[hybrid DFT (HSE06)] orthorhombic ScO2 (space group Immm): calculated smallest direct gap = 5.029 eV
[DFT (PBEsol)] cubic AlVO4 (space group F-43m) (remark: doubtful): hole mass (harmonic mean over directions) = 1.823 m_e